First-principles data

Formula  Space group  System  Functional  Remark  Result
CaTiP2O8  C2/m, monoclinic  +1.2% equibiaxial strain in (100)  GGA-PBEsol  -  theoretical bandgap energy 2.36 eV
Al5P4Sb  R3m  +1.5% uniaxial strain along [0001]  r2SCAN+D3(BJ)  -  theoretical minimum vertical band gap 1.182 eV
Ba2AgAuIn  Imm2, orthorhombic  -  vdW-DF2  doubtful: it relaxed to a cell whose proportions differ from the given one's by over 8%  enthalpy of formation -0.66 eV/atom
YScCu2O2Se2  P4mm, tetragonal  -  HSE  doubtful: it includes the strain energy of another functional's geometry  enthalpy of formation -2.11 eV/atom